Simulation summary

WC run on Au2GaTe3(010) slab (Cc, No. 9), slab thickness = 6.6 Å (remark: doubtful: it includes the strain energy of another functional's geometry) finished: surface energy σ = 0.4 J/m2
DFT (PBEsol) run on Au5Ag (P-62m), (10-10) surface, 8.6 Å film finished: surface energy σ = 1.2 J/m2
DFT (PBEsol) run on HfZr3Ti4Al6 (Imm2) finished: average volume per atom = 17 A^3/atom
r2SCAN meta-GGA run on KLiCu2Cl4 (I222, No. 23), neutral Li on the Cu site, 32-site supercell finished: computed largest E_g near the Fermi energy = 2.558 eV, computed energy gap between occupied and unoccupied states = 2.558 eV
N12 run on Rb2KAg3Sb2 (R-3m, No. 166), Sr atom occupying a K lattice site, substituted fraction x = 1/4 (remark: doubtful) finished: ΔE_sub = 0.6 eV
optPBE-vdW run on SnTiNb2S8 (Cm), sheet, 1 layer finished: WF = 6.0 eV
GAM run on CsNiBr3 (cesium nickel bromide) (P6_3/mmc, No. 194), neutral H interstitial, 30-site supercell finished: total magnetization of the cell = 11 Bohr magnetons, maximum local spin moment = 1.327 Bohr magnetons
HISS run on SrAg2Te2(11-20) slab (P-3m1, No. 164), slab thickness = 9.3 Å finished: electron affinity (EA) = 2.8 eV
SevenNet-0 (machine-learned potential) run on Ga3PAsSb (Cmc2_1, No. 36) finished: formation energy per atom = -0.3 eV per atom
DFT-LDA run on Ti2TaAl3(010) slab (Cmmm, No. 65), slab thickness = 17.8 Å finished: WF = 4.1 eV
PET-OMat-S (machine-learned potential) run on Y3Fe4Ga4 (I-43m, No. 217) finished: modulus of rigidity (Hill average) = 36.10 GPa, E_VRH = 94.02 GPa, stiffness matrix element C11 = 127.9 GPa, stiffness matrix element C12 = 54.91 GPa, stiffness matrix element C44 = 35.84 GPa, Poisson's ratio (Voigt–Reuss–Hill average) = 0.302
HSE06 hybrid DFT run on Pb5STe4 (C2/m), (100) surface, 12.9 Å film finished: VBM depth below vacuum = 5.3 eV